orthorhombic ordered Cd<sub>0.75</sub>Hg<sub>0.25</sub>Se<sub>0.5</sub>S<sub>0.5</sub> (Amm2)
functional: WC
harmonic average of the effective mass of holes over crystal directions: 0.150 m_e
mixing energy relative to Cd<sub>3</sub>HgS<sub>4</sub> and Cd<sub>3</sub>HgSe<sub>4</sub> in the Amm2 structure: 4.504 meV/atom

BaAu2SnS4 (C2221), Bi substituting for Sn, 1 in 4
functional: r2SCAN meta-GGA
substitution energy: 1.4 eV

cubic Mn<sub>3</sub>Ge(311) (Pm-3m), 6.5-Å-thick slab
functional: optPBE-vdW
remark: doubtful
density of states within about 0.2 eV of the Fermi energy: 0.918 states/eV per atom
spin polarization ratio near the Fermi energy: 0.59 %
maximum atom-resolved spin moment: 3.057 Bohr magnetons

rhombohedral Sb<sub>8</sub>Te<sub>3</sub> (R-3m)
functional: mBEEF
density of states within about 0.4 eV of the Fermi energy: 0.191 states/eV per atom

tetragonal LuSc<sub>3</sub>Nb<sub>4</sub>Si<sub>4</sub> (I4mm)
functional: PET-MAD-S 1.6 (machine-learned potential)
remark: doubtful: the cell and its end members may not have kept one structure
mixing energy relative to ScNbSi and LuNbSi in the P4/nmm structure: 2.973 meV/atom

hexagonal Co<sub>5</sub>Ni(10-10) (P-62m), 3.7-Å-thick slab
functional: HSE06 hybrid DFT
calculated E<sub>gap</sub>: 0.0 eV

Mo2ReSnS8 (Imm2), W substituting for Mo, 1 in 4
functional: r2SCAN meta-GGA
density of states within about 0.4 eV of the Fermi energy: 0.094 states/eV per atom

hexagonal NiWP<sub>2</sub>(10-10) (P6<sub>3</sub>/mmc), 14.4-Å-thick slab
functional: r2SCAN meta-GGA
mean nearest-neighbor separation: 2.313 angstrom
slab thickness between the outermost nuclei: 13.61 angstrom
shortest interatomic contact: 2.205 angstrom

trigonal TaNb<sub>3</sub>W<sub>2</sub>C<sub>3</sub> (P3m1), neutral tungsten-on-niobium antisite defect (site 3 of 3), supercell size: 36 atoms, reference: pure elements
functional: BLYP
remark: doubtful: it includes the strain energy of another functional's geometry
E<sub>form</sub>: 0.5 eV

orthorhombic MgLa<sub>2</sub>Zn<sub>4</sub>In<sub>3</sub> (C222)
functional: r2SCAN+SOC
density of states within about 0.4 eV of the Fermi energy: 0.363 states/eV per atom

tetragonal TiTaRu<sub>4</sub>Al<sub>2</sub> (P4/mmm)
functional: DFT-LDA
density of states within about 0.4 eV of the Fermi energy: 0.626 states/eV per atom

triclinic PdSeI<sub>2</sub>(110) (P-1), 10.7-Å-thick slab
functional: SCAN+rVV10
electron affinity χ: 5.2 eV